## BiEu2Ba2SbO [No. 107]
r²SCAN+rVV10 results
⟨q_Bader⟩(Ba): 1.28 e
⟨q_Bader⟩(Eu): 1.32 e
⟨q_Bader⟩(Bi): -1.83 e
⟨q_Bader⟩(Sb): -1.89 e
⟨q_Bader⟩(O): -1.47 e

## Mn4HfSc [No. 216]
r2SCAN results
⟨q_Bader⟩(Sc): 1.46 e
⟨q_Bader⟩(Hf): 1.10 e
⟨q_Bader⟩(Mn): -0.64 e

## AcBa5S6 [No. 12]
r²SCAN+rVV10 results
⟨q_Bader⟩(Ba): 1.40 e
⟨q_Bader⟩(Ac): 1.99 e
⟨q_Bader⟩(S): -1.50 e

## Sc5Mg4Cu [P4/mmm]
r2SCAN results
⟨q_Bader⟩(Sc): 1.01 e
⟨q_Bader⟩(Mg): -0.71 e
⟨q_Bader⟩(Cu): -2.17 e